Calculated properties

Compound & Space group & Case & Functional & Electronic density of states near the Fermi level (within about 0.4 eV) [states/eV per atom] \\
\hline
SrPdIn & Pnma & Pt substituting for Pd, site fraction 1/8 & SOGGA11 & 0.528 \\
ZrRhGe & Pnma & - & PBEsol & 0.639 \\
Pt2SnSb3 & Pm & neutral Pt vacancy (next to 4 Sb and 2 Sn), 24-atom cell & HSE06 & 0.287 \\
Ba2CuZn3Sn4 & C222 & - & r²SCAN+SOC & 0.311 \\